DFT results

* Cs3NdAc2Se6 (space group C2/m): HSE06 (remark: 4f levels left out) computed E<sub>g</sub>^dir 3.18 eV, computed E<sub>gap</sub> with SO coupling 2.83 eV, computed minimum direct band gap with spin-orbit coupling 3.04 eV
* beta-As<sub>2</sub>Co<sub>2</sub>O<sub>7</sub> (space group C2/m): HSE06 computed E<sub>g</sub>^dir 3.85 eV